Simulation summary

With scalar-relativistic ωB97M-V, we obtain for the osmium–lead neutral-atom pair in isolation (pair energy minus the sum of the isolated-atom energies, lowest state found) (remark: not checked against measurements; lacks spin-orbit coupling, which matters here) an interaction energy (2 Å apart) of 2.139 eV, an interaction energy (2.2 Å apart) of -1.158 eV and an interaction energy (2.4 Å apart) of -2.142 eV. With scalar-relativistic Hartree-Fock, we obtain for the lutetium–gold neutral-atom pair in isolation (pair energy minus the sum of the isolated-atom energies, lowest state found) (remark: not checked against measurements) an interaction energy (0.45 Å apart) of 7437.8 eV, an interaction energy (0.5 Å apart) of 5231.9 eV, an interaction energy (0.6 Å apart) of 2645.1 eV, an interaction energy (0.7 Å apart) of 1440.9 eV, an interaction energy (0.8 Å apart) of 821.8 eV and an interaction energy (0.9 Å apart) of 483.2 eV. With scalar-relativistic ωB97M-V, we obtain for the molybdenum–lanthanum neutral-atom pair in isolation (pair energy minus the sum of the isolated-atom energies, lowest state found) (remark: not checked against measurements) an interaction energy (1.4 Å apart) of 39.38 eV, an interaction energy (1.5 Å apart) of 23.00 eV, an interaction energy (1.6 Å apart) of 12.54 eV, an interaction energy (1.8 Å apart) of 1.988 eV, an interaction energy (2 Å apart) of -1.612 eV and an interaction energy (2.2 Å apart) of -2.363 eV. With scalar-relativistic PBE0, we obtain for an isolated pair of neutral Sr and Ir atoms (lowest electronic state found, relative to the separate atoms) (remark: not checked against measurements; lacks spin-orbit coupling, which matters here) an interaction energy (1.1 Å apart) of 141.3 eV, an interaction energy (1.2 Å apart) of 87.17 eV, an interaction energy (1.3 Å apart) of 53.33 eV, an interaction energy (1.4 Å apart) of 31.92 eV, an interaction energy (1.5 Å apart) of 18.36 eV and an interaction energy (1.6 Å apart) of 9.865 eV. With scalar-relativistic r2SCAN, we obtain for the magnesium–antimony neutral-atom pair in isolation (pair energy minus the sum of the isolated-atom energies, lowest state found) (remark: not checked against measurements) an interaction energy (2 Å apart) of 2.002 eV, an interaction energy (2.2 Å apart) of 0.395 eV, an interaction energy (2.4 Å apart) of -0.265 eV and an interaction energy (2.6 Å apart) of -0.618 eV. With scalar-relativistic PBE0, we obtain for the beryllium–lead neutral-atom pair in isolation (pair energy minus the sum of the isolated-atom energies, lowest state found) (remark: not checked against measurements) an interaction energy (0.15 Å apart) of 9427.4 eV, an interaction energy (0.2 Å apart) of 5251.2 eV, an interaction energy (0.25 Å apart) of 3262.8 eV, an interaction energy (0.3 Å apart) of 2161.8 eV, an interaction energy (0.35 Å apart) of 1481.1 eV and an interaction energy (0.4 Å apart) of 1043.7 eV. Calculations on the mercury–lead neutral-atom pair in isolation (pair energy minus the sum of the isolated-atom energies, lowest state found) with scalar-relativistic r2SCAN (remark: not checked against measurements; lacks spin-orbit coupling, which matters here) yield an interaction energy (2 Å apart) of 5.202 eV, an interaction energy (2.2 Å apart) of 1.665 eV, an interaction energy (2.4 Å apart) of 0.194 eV, an interaction energy (2.6 Å apart) of -0.358 eV and an interaction energy (2.8 Å apart) of -0.507 eV. With scalar-relativistic PBE0, we obtain for the gallium–yttrium neutral-atom pair in isolation (pair energy minus the sum of the isolated-atom energies, lowest state found) (remark: not checked against measurements) an interaction energy (2.2 Å apart) of 0.057 eV and an interaction energy (2.4 Å apart) of -0.970 eV. With scalar-relativistic ωB97M-V, we obtain for the phosphorus–indium neutral-atom pair in isolation (pair energy minus the sum of the isolated-atom energies, lowest state found) (remark: not checked against measurements) an interaction energy (0.25 Å apart) of 7878.0 eV, an interaction energy (0.3 Å apart) of 5249.3 eV, an interaction energy (0.35 Å apart) of 3642.2 eV, an interaction energy (0.4 Å apart) of 2557.6 eV, an interaction energy (0.45 Å apart) of 1841.3 eV and an interaction energy (0.5 Å apart) of 1360.6 eV. Calculations on the germanium–thallium neutral-atom pair in isolation (pair energy minus the sum of the isolated-atom energies, lowest state found) with scalar-relativistic PBE0 (remark: not checked against measurements; lacks spin-orbit coupling, which matters here) yield an interaction energy (1.1 Å apart) of 136.0 eV, an interaction energy (1.2 Å apart) of 85.85 eV, an interaction energy (1.3 Å apart) of 54.68 eV, an interaction energy (1.4 Å apart) of 34.96 eV, an interaction energy (1.5 Å apart) of 22.29 eV and an interaction energy (1.6 Å apart) of 14.04 eV. With scalar-relativistic PBE0, we obtain for the palladium–bismuth neutral-atom pair in isolation (pair energy minus the sum of the isolated-atom energies, lowest state found) (remark: not checked against measurements) an interaction energy (0.9 Å apart) of 511.8 eV, an interaction energy (1 Å apart) of 325.1 eV and an interaction energy (1.1 Å apart) of 211.1 eV. Calculations on an isolated pair of neutral Ga and Re atoms (lowest electronic state found, relative to the separate atoms) with scalar-relativistic r2SCAN (remark: not checked against measurements; lacks spin-orbit coupling, which matters here) yield an interaction energy (1.6 Å apart) of 10.24 eV, an interaction energy (1.8 Å apart) of 2.567 eV, an interaction energy (2 Å apart) of -0.501 eV and an interaction energy (2.2 Å apart) of -1.449 eV. With scalar-relativistic Hartree-Fock, we obtain for an isolated pair of neutral Li and Sc atoms (lowest electronic state found, relative to the separate atoms) (remark: not checked against measurements) an interaction energy (1.3 Å apart) of 7.702 eV, an interaction energy (1.4 Å apart) of 5.708 eV, an interaction energy (1.5 Å apart) of 4.392 eV, an interaction energy (1.6 Å apart) of 3.481 eV, an interaction energy (1.8 Å apart) of 2.293 eV and an interaction energy (2 Å apart) of 1.517 eV. With scalar-relativistic PBE0, we obtain for the beryllium–silver neutral-atom pair in isolation (pair energy minus the sum of the isolated-atom energies, lowest state found) (remark: not checked against measurements) an interaction energy (0.9 Å apart) of 53.81 eV, an interaction energy (1 Å apart) of 32.98 eV, an interaction energy (1.1 Å apart) of 20.52 eV, an interaction energy (1.2 Å apart) of 12.85 eV, an interaction energy (1.3 Å apart) of 7.974 eV and an interaction energy (1.4 Å apart) of 4.777 eV. With scalar-relativistic Hartree-Fock, we obtain for the neon–zinc neutral-atom pair in isolation (pair energy minus the sum of the isolated-atom energies, lowest state found) (remark: not checked against measurements) an interaction energy (1.6 Å apart) of 3.714 eV, an interaction energy (1.8 Å apart) of 2.006 eV, an interaction energy (2 Å apart) of 1.180 eV, an interaction energy (2.2 Å apart) of 0.723 eV, an interaction energy (2.4 Å apart) of 0.449 eV and an interaction energy (2.6 Å apart) of 0.278 eV. Calculations on the aluminum–cobalt neutral-atom pair in isolation (pair energy minus the sum of the isolated-atom energies, lowest state found) with scalar-relativistic MP2 (remark: not checked against measurements) yield an interaction energy (1 Å apart) of 52.01 eV and an interaction energy (2 Å apart) of -1.244 eV. With scalar-relativistic CCSD(T), we obtain for the ruthenium–xenon neutral-atom pair in isolation (pair energy minus the sum of the isolated-atom energies, lowest state found) (remark: not checked against measurements) an interaction energy (0.35 Å apart) of 8935.2 eV, an interaction energy (0.4 Å apart) of 6175.0 eV, an interaction energy (0.45 Å apart) of 4466.4 eV, an interaction energy (0.5 Å apart) of 3324.0 eV, an interaction energy (0.6 Å apart) of 1898.0 eV and an interaction energy (0.8 Å apart) of 666.6 eV. With scalar-relativistic LDA, we obtain for an isolated pair of neutral Al and Sb atoms (lowest electronic state found, relative to the separate atoms) (remark: not checked against measurements) an interaction energy (1.2 Å apart) of 45.51 eV, an interaction energy (1.3 Å apart) of 30.31 eV, an interaction energy (1.4 Å apart) of 20.04 eV, an interaction energy (1.5 Å apart) of 12.88 eV, an interaction energy (1.6 Å apart) of 7.824 eV and an interaction energy (1.8 Å apart) of 1.779 eV. With scalar-relativistic MP2, we obtain for an isolated pair of neutral Ni and Mo atoms (lowest electronic state found, relative to the separate atoms) (remark: not checked against measurements; far from CCSD(T), as second order isn't enough) an interaction energy (1.4 Å apart) of 10.43 eV and an interaction energy (1.5 Å apart) of 4.428 eV. With scalar-relativistic r2SCAN, we obtain for the cobalt–strontium neutral-atom pair in isolation (pair energy minus the sum of the isolated-atom energies, lowest state found) (remark: not checked against measurements) an interaction energy (0.6 Å apart) of 929.7 eV, an interaction energy (0.7 Å apart) of 533.1 eV and an interaction energy (0.8 Å apart) of 297.6 eV. Calculations on the mercury–bismuth neutral-atom pair in isolation (pair energy minus the sum of the isolated-atom energies, lowest state found) with scalar-relativistic ωB97M-V (remark: not checked against measurements) yield an interaction energy (1 Å apart) of 430.2 eV and an interaction energy (1.1 Å apart) of 276.9 eV. Calculations on the helium–neon neutral-atom pair in isolation (pair energy minus the sum of the isolated-atom energies, lowest state found) with scalar-relativistic LDA (remark: the same calculation in r2SCAN missed its lab check on noble gases' repulsion below 80 eV) yield an interaction energy (0.05 Å apart) of 4239.1 eV, an interaction energy (0.07 Å apart) of 2733.2 eV, an interaction energy (0.1 Å apart) of 1660.7 eV, an interaction energy (0.125 Å apart) of 1184.7 eV, an interaction energy (0.15 Å apart) of 879.4 eV and an interaction energy (0.2 Å apart) of 520.5 eV. Calculations on an isolated pair of neutral Zn and Zr atoms (lowest electronic state found, relative to the separate atoms) with scalar-relativistic LDA (remark: not checked against measurements) yield an interaction energy (0.7 Å apart) of 567.5 eV, an interaction energy (0.8 Å apart) of 328.2 eV, an interaction energy (0.9 Å apart) of 200.2 eV, an interaction energy (1 Å apart) of 126.4 eV, an interaction energy (1.1 Å apart) of 81.26 eV and an interaction energy (1.2 Å apart) of 52.71 eV. With scalar-relativistic r2SCAN, we obtain for the germanium–lanthanum neutral-atom pair in isolation (pair energy minus the sum of the isolated-atom energies, lowest state found) (remark: not checked against measurements) an interaction energy (0.7 Å apart) of 841.6 eV, an interaction energy (0.8 Å apart) of 506.0 eV and an interaction energy (0.9 Å apart) of 311.2 eV.